1. LaRh2Zn3 (P6/mmm, no. 191): hybrid DFT (HSE06) lowest optical phonon at the zone centre (negative if imaginary) 88.46 cm⁻¹
2. CuAl (Pm-3m, no. 221), ε_biax = +2.4% in the (001) plane: EAM (force field) lowest optical phonon at the zone centre (negative if imaginary) 326.1 cm⁻¹